TASK run on oxygen vacancy near the a-Al2O3/a-InGa3Zn2O8 interface, site with 2 Ga and 1 In neighbors in amorphous InGa3Zn2O8, 1.1 Å away from interface 1 (remark: one site in one model; shallow levels aren't counted; a lower structure may be missing) finished: stable charge across the gap of amorphous InGa3Zn2O8 = 2 e